Simulation summary

PBEsol predicts that the (100) BiFeGaMn surface (#31) (8.2 Å thick) has a DOS within ~0.2 eV of E_F of 0.673 states/eV per atom, a spin polarisation in the vicinity of the Fermi level of -12.95 % and a maximum atom-resolved spin moment of 3.325 μ_B.
PBEsol predicts that Ce substituting for Al (site 3 of 3) in InAl3O6 (R3) (1 in 12) has a length of lattice vector a of 5.077 Å, a unit cell dimension c of 13.51 Å, an average distance from the impurity site to the 6 nearest atoms of 2.249 Å and a ΔV/V (per-atom volumes) of 6.039 %.
PBE gives the (0001) MoSn2 surface (#180) (7.4 Å thick) a work function of 4.32 eV.
r2SCAN gives the (010) surface of Ni3In2Sb2 (Cm) (8.1 Å film) a calculated bandgap energy of 0.00 eV.